{"formula": "Rb3NpGe2O8", "sg": "C2/m", "xc": "HSE06", "calculated bandgap [eV]": 3.23}
{"formula": "ScFe5Ga7", "sg": "Imm2", "xc": "r2SCAN", "calculated bandgap [eV]": 0.00}